DFT results

| crystal | system | method | remark | result |
|---|---|---|---|---|
| β-Si3N4(0001) with 6.0 NH2 and 6.0 NH per nm² | surface N atom (bonded to H and Si, and to W of the adsorbate; accepting an H bond from N, donating an H bond to N; level with the adsorbate-free surface's top heavy atom) beside the adsorbed product of the step N-H* + W(NtBu)2(NMe2)2 → N-W(NtBu)2(NMe2)* + HNMe2, coverage 0.67 per nm² | PBEsol ΔSCF on r2SCAN+rVV10 geometries | its lab check passed, but had no case like this; the product may have lower forms | N 1s core ionization energy (relative to the vacuum level of the surface with no adsorbate, calibrated using one experimental peak) 401.01 eV; N 1s chemical shift referenced to the substrate's own N 1s line 0.46 eV |
| α-cristobalite SiO2(101) surface with 4.9 single silanol groups per nm² | N atom (in C12H31AlN3; bonded to H, 2 C and Al; donating an H bond to O) of reacted Al(NEt2)3 (turned into C12H31AlN3 (with H from the slab, on O)), coverage 0.61 × 10¹⁴ cm⁻² | PBEsol ΔSCF on r2SCAN+rVV10 geometries | its lab check passed, but had no case like this; other products may be lower | N 1s core ionization energy (relative to the vacuum level of the surface with no adsorbate, calibrated using one experimental peak) 405.97 eV |